We ran ωB97M-V//ωB97X-D3(BJ) on the TaH2F + F⁺ dissociation channel of isolated TaH2F2⁺ (remark: not checked against measurements) and found that its fragmentation energy at 0 K is 16.02 eV.